Computed values

| formula | system | functional | remark | C_Q(¹¹⁵In) [MHz] |
|---|---|---|---|---|
| amorphous-phase InGaZnO4 | In atom (bonded to 5 O; to 6 O without the defect; 2.90 Å from the defect) at interstitial H (charge +1; as a hydroxyl; nearest metals Zn at 2.4 Å, In at 2.7 Å, In at 2.9 Å, Zn at 2.9 Å and In at 2.9 Å) | HSE06 on r2SCAN geometries | such values missed their lab check, which had only other elements; a learned potential made the glass; includes a lasting rearrangement of the glass | 261 |